Calculated properties

RbScZnBrCl5 (P1, no. 1) by r2SCAN → heat of formation -2.02 eV atom⁻¹
Sn5Si7 (P3m1) by r2SCAN → heat of formation 0.19 eV atom⁻¹
Fr2KLaI6 (Fm-3m, no. 225) by PBEsol → heat of formation -1.66 eV atom⁻¹
BaCu2B2 (I4/mmm) by HSE06 (remark: doubtful: it includes the strain energy of another functional's geometry) → heat of formation 0.37 eV atom⁻¹
Ca4Cl3FAt4 (I-42m, no. 121) by r²SCAN+D3(BJ)-ATM → heat of formation -2.43 eV atom⁻¹
Mg2BeZnSe4 (I-42m, no. 121) by r2SCAN → heat of formation -1.14 eV atom⁻¹
In3Al2N5 (I-4m2) by r2SCAN → heat of formation -0.63 eV atom⁻¹
NbCu3 (I4/mmm, no. 139) by r2SCAN → heat of formation 0.10 eV atom⁻¹
LaNiO3 (R-3c, no. 167) by PBEsol → heat of formation -2.30 eV atom⁻¹
Ca2ScRuO6 (Fm-3m, no. 225) by HSE06 (remark: not the ground state) → heat of formation -2.48 eV atom⁻¹
Ag3SbS2TeSe (P1, no. 1) by PBEsol → heat of formation -0.05 eV atom⁻¹
Hg4S3Se (P3m1, no. 156) by TPSS → heat of formation -0.12 eV atom⁻¹
K2MgZnF6 (Fm-3m, no. 225) by MS0 (remark: doubtful: it includes the strain energy of another functional's geometry) → heat of formation -2.98 eV atom⁻¹
TiRhP (F-43m, no. 216) by RPA@r²SCAN → heat of formation -0.95 eV atom⁻¹
Pt2LiB (P-3m1, no. 164) by r2SCAN → heat of formation -0.31 eV atom⁻¹
Ca2LaLu (P4mm, no. 99) by LDA → heat of formation 0.07 eV atom⁻¹